Calculated properties

Within hybrid DFT (HSE06), the (11-20) facet of hexagonal W2MoCrN4 (tungsten molybdenum chromium nitride) (P-6m2) (7.0 Å thick layer) (remark: doubtful: it includes the strain energy of another functional's geometry) is found to have a surface formation energy of 2.35 J/m2.
Sn substituting for In (4-fold site) in ScIn2S4 (Imma) (1 in 8) was studied in DFT (r2SCAN), where its DOS within ~0.4 eV of EF equals 0.267 states/eV per atom.
The (101) facet of tetragonal Fe6Co intermetallic (I4/mmm) (8.3 Å thick layer) was studied in DFT-PBEsol (remark: doubtful), where its DOS within ~0.2 eV of EF equals 1.058 states/eV per atom and its DOS spin polarization near EF equals -31.90 %.
The Li(Fe) defect in hexagonal NaFeH3 (sodium iron hydride) (P63/mmc) (substituted fraction x = 1/6) was studied in DFT (LDA) (remark: doubtful: it includes the strain energy of another functional's geometry), where its substitutional energy equals -1.39 eV.
Within DFT-PBEsol, the (101) facet of tetragonal Ba5Mg4Ga intermetallic (P4/mmm) (8.1 Å thick layer) is found to have a surface formation energy of 0.50 J/m2.
Within DFT (r2SCAN), the Nb(Hf) defect (site 2 of 2) in hexagonal Hf4GaSnN2 (hafnium gallium tin nitride) (P-6m2) (substituted fraction x = 1/16) is found to have an a-axis length of 3.220 Å, a c of 14.16 Å, an average distance from the dopant site to its 3 nearest neighbors of 2.242 Å and a change in cell volume per atom of -0.494 %.
Within CAM-B3LYP, the Se(F) defect in cubic Cs3SO4F (P-43m) (substituted fraction x = 1/4) is found to have a calculated largest spacing between adjacent energy levels near the Fermi level of 4.021 eV, a calculated HOMO-LUMO energy gap ΔEHL of 1.876 eV and a total spin moment per cell of 1 μ_B.
The Al(Mn) defect in rhombohedral Ag4Mn3Te8 (silver manganese telluride) (R-3m) (substituted fraction x = 1/6) was studied in r2SCAN+rVV10 (remark: doubtful: it includes the strain energy of another functional's geometry), where its substitutional energy equals -0.02 eV.